formula & case & method & mean distance between bonded gallium and nitrogen atoms [Å] & mean distance between bonded gallium and carbon atoms [Å] & shortest intermolecular C···H distance [Å] & shortest intermolecular H···H distance [Å] & shortest intermolecular C···C distance [Å] \\
\hline
solid Ga2(C9H14N2)2(Me)2 (C9H14N2 has SMILES CC(C)(C)[N-]Cc1ccc[n-]1) & molecular crystal, space group C2/c, Z = 4 in the primitive cell, hypothetical structure based on the Al analogue & rev-vdW-DF2 & 2.000 & 1.966 & 2.55 & 2.04 & 3.48 \\